Calculated properties

Y6Pt7Cu(14-50) (space group R-3, no. 148) was studied in r2SCAN, where its surface energy γ equals 1.16 J/m^2.
Within r2SCAN, YAl2Si2(01-13) (space group P-3m1, no. 164) is found to have a work function of 4.19 eV.